According to TASK on r²SCAN geometries, MgZnO<sub>2</sub>, Pmc2₁ phase, with 6.25% of Zn replaced by Mo (1.3 × 10^21 cm^-3) (ordered alloy, periodic array of neutral dopants, at the undoped r2SCAN lattice, site symmetry 1, no spin-orbit coupling) (remark: not checked against measurements; another form is close in energy, and other methods may prefer it) has a valence-band shift ΔE<sub>v</sub> relative to the undoped crystal, aligned at the host cores of -0.052 eV, a spectral weight P<sub>Km</sub>(k) of the valence band edge state of 90 %, a VBM weight on Mo of 0.2 % and a VBM spin splitting (minority − majority) of 0.014 eV.
At the DFT-HSE06 level, N substituting for O near the a-Al<sub>2</sub>O<sub>3</sub>/a-InGaZnO<sub>4</sub> interface (z = 1.4 Å into a-Al<sub>2</sub>O<sub>3</sub> (z = 0 at interface 2), bonding neighbors: 3 Al) (remark: one site in one model) shows a total spin magnetization in charge state 0 of 1 Bohr magnetons, a nearest-neighbor distance of the N atom, to Al, charge state 0 of 1.851 angstrom, an intrinsic atomic orbital (IAO) partial charge of N in charge state 0 of -0.77 e and a maximum on-site spin moment from Hirshfeld partitioning, on N, charge state 0 of 0.75 Bohr magnetons.
According to DFT-r2SCAN, an O atom (of a hydroxyl; neighbours Zn at 1.96 Å (which has 4 O), In at 2.12 Å (6 O); H at 0.990 Å; 0.99 Å from the defect) at interstitial H (charge -1; as a hydroxyl; nearest metals In at 2.5 Å, Zn at 2.5 Å, In at 2.6 Å, In at 2.7 Å and In at 3.0 Å) in amorphous In-Zn oxide (In:Zn = 2:1) (remark: not checked against measurements; a learned potential made the glass; it may ionize in a larger cell; metals trap two of the electrons, and in HSE06 such forms are almost never as stable as charge +1; without the cell's charged background, about 0.2 eV higher per unit of positive charge; with the core hole its sign may differ) has an initial-state O 1s core-level binding energy shift relative to the O average in the defect-free film of -0.27 eV and an O 1s BE shift (initial state only, same atom, defective minus pristine) of -0.27 eV.
At the r²SCAN+rVV10 level, a normal Hf-O bond at the orthorhombic HfO<sub>2</sub>(100)/amorphous SiO<sub>2</sub> interface (0.6 Å into the orthorhombic HfO2 from interface 1, total charge 0, reaction: Hf-O + H2 → Hf-H + H-O) (remark: one path at one site in one model; not checked against measurements) shows an energy of the initial state with respect to the neutral site plus free H<sub>2</sub> of -0.02 eV, an E<sub>TS</sub> relative to neutral site + H<sub>2</sub>(g) of 1.68 eV and a final-state energy on the reaction path, measured from the unreacted neutral site and isolated H<sub>2</sub> of 0.88 eV.
At the r²SCAN+rVV10 level, an O atom (in C3H9O5Si; bonded to 2 O) of the adsorbed product of the step O-SiMe(OMe)2* + O3 → O-Si(OMe)2(OOOMe)* (earlier: SiMe(OMe)3 binds at O-H and loses OMe as MeOH) on α-cristobalite SiO2(101) with 4.9 single silanols per nm² (coverage 0.61 per nm²) (remark: the product may have lower forms) shows a length of the shortest oxygen–oxygen bond of 1.38 angstrom, a max. O-O bond distance of 1.52 angstrom and a height above the topmost non-hydrogen atom of the adsorbate-free surface of 2.4 angstrom.
According to DFT-r2SCAN, an O atom (bonded to 3 Ga; 2.55 Å from the defect) at an O vacancy holding one H (charge -1; as H on metal; the missing O was bonded to 3 Ga; nearest metals Ga at 1.5 Å, Ga at 1.8 Å, Ga at 2.2 Å, Ga at 3.3 Å and Ga at 3.4 Å) in amorphous Ga2O3 (remark: such values missed their lab check; a learned potential made the glass; metals trap two of the electrons) has a C_Q (e²qQ/h) of ¹⁷O of 4.47 MHz and an EFG tensor asymmetry of 0.66.
According to r²SCAN ΔSCF on r²SCAN+rVV10 geometries, an O atom (bonded to C, and to Hf of the surface) of intact adsorbed acetic acid on a-HfO<sub>2</sub> (6.7 F/nm²) (at a coverage of 0.84/nm²) (remark: not checked against measurements; one small patch, and a learned potential made the glass; the surface is metastable, as it has a lower form; at best metastable, as a reacted form is lower; a bond of the surface opens) has a ΔBE(O 1s) vs. O bonded to C in AcOH(g) of 0.60 eV, an initial-state contribution to the oxygen 1s chemical shift from oxygen bonded to carbon in AcOH vapour of 2.03 eV and a final-state component ΔE<sub>final</sub> of the O 1s shift from O bonded to C in AcOH gas of -1.43 eV.
At the PBE0-D3(BJ) on r²SCAN+rVV10 geometries level, the reaction Sn-O + H2O → Sn-OH + H-O of one molecule with one Sn-O bond in a-ZnSnO<sub>3</sub> (minimum encountered when sampling such bonds) (remark: the same calculation in r2SCAN+rVV10 missed its lab check on reaction energies; a learned potential made the glass; the search is unsure in glasses with a metal; the attacked bond doesn't fully break) shows an E(product) − E(empty glass) − E(free molecule) of -0.15 eV.
According to DFT (LDA), 2L Al<sub>2</sub>Se<sub>3</sub> (α-In<sub>2</sub>Se<sub>3</sub> type, fourfold sides outward, AbBcA BaCcB) (site letters run upward through the stack, cations lowercase and anions uppercase) (remark: not checked against measurements) has a calculated bandgap energy of 1.42 eV.
According to r²SCAN+rVV10 on rescaled r²SCAN geometries, one Cl atom captured by the Co monovacancy in cobalt monosilicide [P2<sub>1</sub>3, #198] (Cl neighbouring 5 Si and 2 Co, vacancy creation included, Cl from HCl precursor giving off H<sub>2</sub>, Co removed to its elemental phase) (remark: not checked against measurements) has a dissolution energy neglecting zero-point vibrations of 7.32 eV and a solution energy including r2SCAN zero-point energy of 7.32 eV.
At the DFT-r2SCAN level, the oxygen vacancy (V_O) close to the interface of indium-terminated InP(001) with Al<sub>2</sub>O<sub>3</sub> (5.8 Å into the amorphous Al2O3 from interface 1, the upper cation-terminated (001) face of InP against Al2O3, at a site bonded to 3 Al, Fermi level at the VBM of InP, against O2 molecules) (remark: one site in one model; a nearby site is lower; a lower state of another sort isn't counted; not converged with the cell's size; a lower structure may be missing; not checked against measurements) shows a defect formation energy in charge state +2 of 3.10 eV.
According to ωB97X-D3(BJ), the transition state of the gas-phase reaction Si(CH3)3(NHSi(CH3)3) + Si(NH2)(OSiH3)3 → Si(CH3)3(NH2) + Si(CH3)3(NHSi(OSiH3)3) (singlet path; second reactant: a molecular model of an amino group on oxide; surface modeled: silicon oxynitride) has a Si-N distance of the longer forming bond of 1.99 angstrom and a Si-N MBO at the longer forming bond of 0.70.
According to r²SCAN+rVV10, the reaction Al(CH3COO)3* → Al vacancy + Al(CH3COO)3(g) at a top Al atom (originally bonded to 3 F and 3 O) on fluorinated α-Al<sub>2</sub>O<sub>3</sub>(0001) with 10.2 F/nm² (on a reconstructed surface, cell area 1.37 nm²) (remark: not checked against measurements; the surface has many rebuilt forms, and lower ones may exist) has an etch product desorption energy of 6.12 eV.
At the HSE06 on r²SCAN geometries level, a Zn atom (bonded to 4 O; 4.00 Å from the defect) at an O vacancy holding one H (charge -1; as H on metal; the missing O was bonded to 2 In and 1 Ga; nearest metals Zn at 1.6 Å, Ga at 1.7 Å, In at 2.3 Å, In at 2.5 Å and In at 3.7 Å) in amorphous 1:2:1 indium-gallium-zinc oxide (remark: such values missed their lab check; a learned potential made the glass; metals trap two of the electrons, and in HSE06 such forms are almost never as stable as charge +1) shows a C_Q(⁶⁷Zn) of 11.5 MHz.
According to optB88-vdW on rev-vdW-DF2 geometries, an ordered monolayer of the phosphonic acid C4H11O3P (R-PO(OH)2 → RPO3* + H2, R = butyl) on bare Rh(111) (3.22 molecules per nm², 1 per cell) (remark: not checked against measurements) has a ΔE<sub>rxn</sub> per molecule (vs uncoated surface + gas, negative if favourable) of -1.37 eV.
At the HISS level, a Si dangling bond (backed by three Si, a centre of the Pb family) near the interface of SiO2 on Si(001) (model 2) (1.2 Å into the Si from interface 2, total charge 0, reaction: Si-H + NH3 → Si-NH2 + H2) (remark: one path at one site in one model; the bonds that change differ from those named; the products have a lower arrangement; not checked against measurements) shows a final-state energy E<sub>FS</sub> measured from the neutral passivated site and gas-phase NH<sub>3</sub> at infinite separation of 1.60 eV.
According to rev-vdW-DF2, an ordered monolayer of the carboxylic acid C12H22O2 (R-COOH → RCOO* + H*, R = undec-10-enyl, H* on a surface anion) on clean wurtzite ZnO(10-10) (molecules packed at 3.98 per nm², 2 to a cell) (remark: not checked against measurements) has a ΔE<sub>rxn</sub> per molecule (vs uncoated surface + gas, negative if favourable) of -2.85 eV and a SAM formation energy per area vs the unfunctionalized surface and gas-phase precursor (favorable when negative) of -11.3 eV/nm².
According to DFT-HSE06, a defect pair of a substitutional phosphorus impurity at the carbon site and a substitutional magnesium impurity at the silicon site (PC–MgSi) in 4H-silicon carbide (4H polytype, charge +1, spin 1, on the quasi-cubic site of C and the quasi-cubic site of Si, about Cs symmetry, nucleus: C with 4 Si at 1.87 to 1.90 Å, 2.84 Å from the atom with the most spin, mean of 2 alike) has a ¹³C isotropic hyperfine parameter a<sub>iso</sub> of 6.99 MHz, a dipolar part of the ¹³C hyperfine interaction, (A∥ − A<sub>iso</sub>)/2 of 4.21 MHz, a Voronoi atomic spin population ρ of 0.073 electrons, a s-orbital spin population in the atom's PAW sphere of 0.003 electrons and a PAW-sphere p spin population of the atom of 0.045 electrons.
According to DFT-r2SCAN, niobium trialuminide [I4/mmm, #139] (D0₂₂, (010)[100] shear, other stress components relaxed) has a normal strain ε<sub>n</sub> across the shear plane at γ = 21% of 5.4 %, a normal strain ε<sub>n</sub> across the shear plane at γ = 24.5% of 7.3 %, a normal strain ε<sub>n</sub> across the shear plane at γ = 26.3% of 8.6 %, a normal strain ε<sub>n</sub> across the shear plane at γ = 28% of 9.7 %, a normal strain ε<sub>n</sub> across the shear plane at γ = 29.8% of 11.2 % and a normal strain ε<sub>n</sub> across the shear plane at γ = 31.5% of 12.7 %.
At the HISS level, a defect pair of a substitutional scandium impurity at the gallium site and a substitutional fluorine impurity at the nitrogen site (ScGa–FN) in gallium(III) nitride (spin-polarized, total moment 0 μB at charge state +2 and 1 μB at charge state +1) (remark: one charge is never the lowest (negative U); from an extrapolated curve; such values missed their lab check) shows a Franck–Condon relaxation energy in charge state +1 after a vertical transition from charge state +2 of 1.64 eV.
According to r²SCAN+rVV10, a Si3≡Si• dangling bond near the HfO<sub>2</sub>/Si(001) interface (0.6 Å into the Si from interface 1, the upper (001) face of Si against HfO2, total charge 0, reaction: Si• + H2 → Si-H + H) (remark: one path at one site in one model; the same calculation in HSE06 missed its lab check) has an energy of the separated products relative to the separated reactants of 1.35 eV.
At the RPBE on rescaled rev-vdW-DF2 geometries level, Cl diffusion toward the bulk at the tetragonal MoSi<sub>2</sub>(112) surface with Si termination (Cl coverage 1.2 × 10¹⁴ cm⁻², on-surface → subsurface (to 2.15 Å depth), lowest-energy site for each) (remark: not checked against measurements; a lower route may have been missed; the saddle leads to a state with a displaced host atom) shows an E<sub>a</sub> (overall, without ZPE) of 8.72 eV.
According to r²SCAN molecular dynamics, one impact of a neutral 25 eV He atom on reconstructed β-Si<sub>3</sub>N<sub>4</sub>(0001) surface, free of adsorbates (incidence along the surface normal, lateral distance 1.78 Å to the N atom 0.8 Å below the top and 0.46 Å to the Si atom 1.9 Å below the top, slab temperature 0 K) (remark: the pseudopotentials make the closest collision's repulsion too low; one trajectory, not a mean) has a maximum depth d<sub>max</sub> of He below the topmost host atom (negative above it) of 1.41 angstrom, a projectile–N distance of closest approach of 1.34 angstrom, a projectile–Si distance of closest approach of 0.89 angstrom, a max. recoil energy (target Si atoms) of 3.48 eV and a max. recoil energy (target N atoms) of 1.31 eV.
According to rev-vdW-DF2, the reaction Al(CH3)* → Al* + CH3* on Al-terminated Al3Ta(110) precovered with 17.2 Al per nm² (slab area 1.4 × 10⁻¹⁴ cm² per cell) (remark: this method puts whole depositions too far uphill; the surface itself rearranges) has a reaction energy E<sub>rxn</sub>, non-interacting separate adsorbates of 0.50 eV.